First-principles data

We ran r²SCAN on a nanosheet of S$_{2}$Se$_{2}$SnTi and found that its E$_{f}$ is -0.85 eV atom⁻¹.
We ran PBEsol on As$_{2}$BiHf$_{3}$Ru$_{3}$ (P3) and found that its E$_{f}$ is -0.56 eV atom⁻¹.